Compound & Symmetry & Functional & net spin moment [μB/atom] \\
\hline
RuCo$_4$ & I4/m & BEEF-vdW & 0.9 \\
Fe$_6$PtPdMn$_2$ & P4mm & r2SCAN & 2.5 \\
VCo$_6$Ge & P4/mmm & optB88-vdW & 0.5 \\
UCu$_2$As$_2$ & P$\bar{3}$m1 & MS-B86bl & 0.4 \\